Simulation summary

OH/H-terminated Si(100)-(2×1) (one of each per dimer, all OH on the same side of the dimer row), HfCl4 adsorbed, simulation cell cross-section 1.18 nm²
functional: optB88-vdW//r²SCAN+rVV10
remark: not checked against measurements
adsorption energy for molecular (undissociated) adsorption, negative if favorable: -1.22 eV

pristine (100) surface of TiN, tricarbonyl(1,3-cyclohexadiene)ruthenium adsorbed on a full inhibitor layer of butanethiol (bound by BuSH → C4H9S* + ½ H2; 5.6 per nm²), simulation cell cross-section 1.78 nm²
functional: rev-vdW-DF2//r²SCAN+rVV10
remark: not checked against measurements; its electronic state is in doubt; the reference layer relaxed to a lower form
adsorption energy for molecular (undissociated) adsorption, negative if favorable: -0.36 eV

non-crystalline SiO2 with 4.1 surface OH groups per square nanometer, MoO2Cl2 adsorbed on a full inhibitor layer of trimethoxy(propyl)silane (bound by Si(nPr)(OMe)3 + H* → SiC5H13O2* + CH4O; 2.8 per nm²), less one molecule per cell,, simulation cell cross-section 1.45 nm²
functional: HSE06-D3(BJ)//r²SCAN+rVV10
remark: not checked against measurements; one patch of a glass that a learned potential made; the slab has a lower form
adsorption energy for molecular (undissociated) adsorption, negative if favorable: -0.88 eV

W (110), bare, tetrakis(dimethylamido)hafnium adsorbed on a full inhibitor layer of HCOOH (bound by HCOOH → CHO2* + ½ H2; 7.4 per nm²), simulation cell cross-section 1.48 nm²
functional: rev-vdW-DF2//r²SCAN+rVV10
remark: not checked against measurements
adsorption energy for molecular (undissociated) adsorption, negative if favorable: -0.99 eV

Mo (110), bare, MoO2Cl2 adsorbed on a full inhibitor layer of pivalic acid (bound by tBuCOOH → C5H9O* + O* + ½ H2; 2.6 per nm²), simulation cell cross-section 1.54 nm²
functional: r²SCAN+rVV10
remark: not checked against measurements; it binds more strongly between the inhibitors
adsorption energy for molecular (undissociated) adsorption, negative if favorable: -0.48 eV

non-crystalline Al2O3 with 7.2 surface OH groups per square nanometer, MoOF4 adsorbed, simulation cell cross-section 1.11 nm²
functional: rev-vdW-DF2//r²SCAN+rVV10
remark: not checked against measurements; one patch of a glass that a learned potential made; the reference surface relaxed to a lower form; the slab has a lower form
adsorption energy for molecular (undissociated) adsorption, negative if favorable: -1.74 eV

Pt (111), bare, MoO2Cl2 adsorbed on a full inhibitor layer of trimethoxy(propyl)silane (bound by Si(nPr)(OMe)3 → SiC6H15O3* + ½ H2; 1.8 per nm²), less one molecule per cell,, simulation cell cross-section 1.67 nm²
functional: rev-vdW-DF2//r²SCAN+rVV10
remark: not checked against measurements
adsorption energy for molecular (undissociated) adsorption, negative if favorable: -1.50 eV

non-crystalline HfO2 with 6.7 surface OH groups per square nanometer, trimethoxy(phenyl)silane adsorbed, simulation cell cross-section 1.19 nm²
functional: HSE06-D3(BJ)//r²SCAN+rVV10
remark: not checked against measurements; includes a surface proton's move; one patch of a glass that a learned potential made
adsorption energy for molecular (undissociated) adsorption, negative if favorable: -1.85 eV

hydroxylated m-ZrO2(-111) with 4.5 bridging OH/nm², MoO2Cl2 adsorbed on a full inhibitor layer of acetic acid (bound by AcOH + OH* → C2H3O2* + H2O; 4.5 per nm²), less one molecule per cell,, simulation cell cross-section 1.33 nm²
functional: r²SCAN+rVV10
remark: not checked against measurements; includes a rearrangement of the surface
adsorption energy for molecular (undissociated) adsorption, negative if favorable: -2.14 eV

Ru (0001), bare, (benzene)(1,3-cyclohexadiene)ruthenium adsorbed on a full inhibitor layer of butanethiol (bound by BuSH → C4H9S* + ½ H2; 5.7 per nm²), simulation cell cross-section 1.57 nm²
functional: r²SCAN+rVV10
remark: not checked against measurements
adsorption energy for molecular (undissociated) adsorption, negative if favorable: -0.56 eV

amorphous Si3N4 with 4.3 NH2 and 4.3 NH per nm², H2 adsorbed on a full inhibitor layer of acetic acid (bound by AcOH + NH2* → C2H3O2* + NH3; 4.3 per nm²), 1.16 nm² cell
functional: HSE06-D3(BJ)//r²SCAN+rVV10
remark: r2SCAN+rVV10 missed its lab check on layers' densities and losses; one patch of a glass that a learned potential made; the slab has a lower form
adsorption energy for molecular (undissociated) adsorption, negative if favorable: -0.10 eV

amorphous Si2N2O with surface coverages of 1.7 nm⁻² for NH2, 3.4 nm⁻² for OH and 3.4 nm⁻² for NH, B2H6 adsorbed, simulation cell cross-section 1.18 nm²
functional: HSE06-D3(BJ)//r²SCAN+rVV10
remark: not checked against measurements; one patch of a glass that a learned potential made; the slab has a lower form
adsorption energy for molecular (undissociated) adsorption, negative if favorable: -0.41 eV

non-crystalline Ta2O5 with 4.7 surface OH groups per square nanometer, MoO2Cl2 adsorbed on a full inhibitor layer of bis(dimethylamino)dimethylsilane (bound by SiMe2(NMe2)2 + H* → SiC4H12N* + C2H7N; 3.1 per nm²), simulation cell cross-section 1.27 nm²
functional: optB88-vdW//r²SCAN+rVV10
remark: not checked against measurements; one patch of a glass that a learned potential made; the slab has a lower form
adsorption energy for molecular (undissociated) adsorption, negative if favorable: -0.92 eV

non-crystalline TiO2 with 4.1 surface OH groups per square nanometer, TiCl4 adsorbed on a full inhibitor layer of acetic acid (bound by AcOH + OH* → C2H3O2* + H2O; 4.1 per nm²), less one molecule per cell,, simulation cell cross-section 1.46 nm²
functional: ωB97M-V//r²SCAN+rVV10
remark: not checked against measurements; one patch of a glass that a learned potential made
adsorption energy for molecular (undissociated) adsorption, negative if favorable: -0.83 eV

Cu (111), bare, bis(ethylcyclopentadienyl)ruthenium adsorbed on a full inhibitor layer of hexanethiol (bound by HexSH → C6H13S* + ½ H2; 6.1 per nm²), simulation cell cross-section 1.48 nm²
functional: optB88-vdW//r²SCAN+rVV10
remark: not checked against measurements
adsorption energy for molecular (undissociated) adsorption, negative if favorable: -0.58 eV